Computed values

When a Cl atom (bonded to Ti of the surface) of the adsorbed product of the step WCl5 → WCl4* + Cl* on TiN(100) (clean surface) (coverage 0.86 per nm²) is calculated with PBEsol ΔSCF on r²SCAN+rVV10 geometries (remark: not checked against measurements; may be in another magnetic state; the product may have lower forms), the BE(Cl 2p3/2) + Φ(adsorbate-free surface) − BE(Cl 2p3/2, Cl bonded to H in HCl gas) is -6.63 eV.